| Formula | Case | Method | Remark | Length of the reacting H–Cl bond in the transition-state structure [Å] | Length of the reacting Mo–O bond in the transition-state structure [Å] | Length of the reacting O–H bond in the transition-state structure [Å] | Length of the reacting Mo–Cl bond in the transition-state structure [Å] |
|---|---|---|---|---|---|---|---|
| a-SiO2 (4.1 OH/nm²) | reaction O-H* + MoCl5 → O-MoCl4* + HCl at a full inhibitor layer of (dimethylamino)trimethylsilane (bound by SiMe3(NMe2) + H* → SiC3H9* + C2H7N; 2.8 per nm²), cell footprint 1.45 nm² | r²SCAN+rVV10 | an unconfirmed saddle; one patch of a glass that a learned potential made; the slab has a lower form | 1.42 | 2.03 | 1.39 | 2.66 |